Calculated properties

| Formula | System | Functional | Remark | Result |
|---|---|---|---|---|
| amorphous Si2N2O | reaction Si-O + H2 → Si-H + H-O of one molecule with one Si-O bond, at one 1.6 Å bond picked as typical, with the attacked Si bonded to 3 O and 1 N, and the leaving O to 2 Si at an angle of 145° to the bond | PBE0-D3(BJ) on r²SCAN+rVV10 geometries | a learned potential made the glass; the attacked bond doesn't fully break | calculated E_LUMO − E_HOMO at Γ for the TS cell 5.01 eV; calculated zone-centre energy gap of the cell at the product geometry 4.98 eV |
| hydroxylated m-HfO₂(1̄11) with terminal and bridging OH coverages of 2.3 and 2.3 nm⁻² | Cl atom (bonded to Ti; one of 2 alike) of intact adsorbed TiCl4, coverage 0.76 × 10¹⁴ cm⁻² | PBEsol ΔSCF on r²SCAN+rVV10 geometries | not checked against measurements; a bond of the surface opens | Cl 2p3/2 binding energy shift relative to Cl bonded to Ti in gas-phase TiCl₄ -2.34 eV |
| bare TiN(100) | reaction EtSH → SH* + C2H5* (EtSH = ethanethiol), 1.16 nm² cell | optB88-vdW//r²SCAN+rVV10 | not checked against measurements | reaction energy to the adsorbed products, relative to the separated reactants -1.29 eV |
| hexagonal GaN | osmium-on-gallium substitution (OsGa), net magnetization 1 μB (q = +2), 0 μB (q = +1) | HSE06 | such energies were too low in their lab check | classical (Franck-Condon) emission energy for radiative electron capture at charge +2 1.68 eV; vertical photoionisation energy for electron release from charge state +1 2.70 eV; vertical luminescence energy for valence-band hole capture, initial defect charge +1 0.51 eV; Franck-Condon photoionization energy for hole release from charge +2 1.54 eV |
| gaseous SnCl4(NMe3) | name: tetrachloro(trimethylamine)tin | ωB97M-V//ωB97X-D3(BJ) | - | energy of the optimised cation (weakly bound fragments) relative to the cation at the neutral geometry -2.30 eV; energy of the optimised anion relative to the vertically formed anion -1.18 eV |
| reaction of SiH₄* with Br* to form SiH₃* and HBr* on Si-terminated C49-TiSi₂(021) (cell with a < c < b) | - | RPBE//rev-vdW-DF2 | not checked against measurements | reaction energy at infinite separation of the adsorbed species 0.39 eV |
| an O vacancy with added 2 H near the interface of amorphous Al2O3 on amorphous SiO2 | 1.2 Å into the amorphous Al2O3 from interface 1 | r2SCAN | one site in one model; this method missed its lab check | relaxed O-H bond length, charge +2 1.031 Å; harmonic O-H stretch wavenumber, charge state +2 2472 cm^-1; harmonic ω(O-D) at charge state +2 1800 cm^-1; anharmonic O-D stretching frequency, charge state +2 1450 cm^-1 |
| SiO₂(101) surface (α-cristobalite) bearing 4.9 OH/nm² as single silanols | reaction O-SiMe2(NMe2)* → O-SiHMe2* + MeN=CH2 (β-hydride elimination; following O-H* + SiMe2(NMe2)2 → O-SiMe2(NMe2)* + HNMe2; the grafted Si is bonded to one O of the surface), 1.63 nm² surface cell | ωB97M-V//r²SCAN+rVV10 with a CCSD(T) cluster correction | not checked against measurements | reaction energy to the separated products 2.29 eV; reaction energy, final state = products on the surface before desorption 2.03 eV; energy needed to release the adsorbed product into the gas phase 0.27 eV |